| crystal | system | method | remark | log₁₀ of the equilibrium fractional surface coverage of the undissociated molecule at 250 °C, reactions excluded |
|---|---|---|---|---|
| amorphous Si3N4 film surface with NH2 and NH site densities of 4.3 and 4.3 nm⁻², respectively | hexamethyldisilazane adsorbed, 1.16 nm² slab cell, gas phase at 10 Pa | transition-state theory on rev-vdW-DF2//r2SCAN+rVV10 | not checked against measurements; one patch of a glass that a learned potential made; the slab has a lower form | -7.8 |